Calculated properties

formula	symmetry	functional	spin-orbit-induced spin splitting in the valence band [meV]	conduction band spin-splitting energy [meV]
C16H14NPS2	Pc, monoclinic	r2SCAN+SOC	0.00	2
Cs2GaAlSe4	C2, monoclinic	r2SCAN+SOC	0.00	0.00